## MgCN2 in R-3m
a learned potential, Reuss's bound at 300 K, on a structure that the potential relaxed and DFT didn't results
MLFF Reuss bound on the bulk modulus at T = 300 K: 91.7 GPa